Task: estimate the LDA result for neutral V(Cu) in CoNiCuAl2 (P3m1) (30-atom cell, from the pure elements) (remark: doubtful: it includes the strain energy of another functional's geometry).
Answer: formation energy E_f 1.9 eV

Q: What does PBEsol give for RbKPt2O4 (010) (Amm2) (11.8 Å film) (remark: doubtful)?
A: The vacuum work function is 3.7 eV.

Task: estimate the MS-PBEl result for Hf2ZnIn (P4/mmm).
Answer: density of states within about 0.2 eV of the Fermi energy 0.839 states/eV per atom

Task: estimate the rev-vdW-DF2 result for neutral V(S) (site 1 of 3) in a sheet of Nb2RhS6 (45-atom cell).
Answer: vacuum work function 6.0 eV